{"compound": "WC-type TaC", "space_group": "P-6m2", "system": "at 3 GPa", "method": "DFT (r2SCAN)", "remark": "doubtful: it includes the strain energy of another functional's geometry", "ΔH relative to the NaCl-type structure [meV atom⁻¹]": 446.8}
{"compound": "Sn5Si3", "space_group": "P3m1", "method": "GFN1-xTB (tight binding)", "polycrystalline shear modulus in the Voigt-Reuss-Hill approximation [GPa]": 18.09, "Hill-averaged Young's modulus [GPa]": 49.00, "C11 [GPa]": 74.63, "C12 [GPa]": 37.89, "C13 [GPa]": 44.27, "C33 [GPa]": 114.9}
{"compound": "Al3As2Sb", "space_group": "I-4m2", "method": "AM05", "C13 [GPa]": 47.12, "C33 [GPa]": 94.39, "C44 [GPa]": 44.76}
{"compound": "KBiZr₂O₆", "space_group": "#12", "system": "-0.75% biaxial strain in the (010) plane", "method": "DFT (LDA)", "calculated min. direct gap [eV]": 3.131}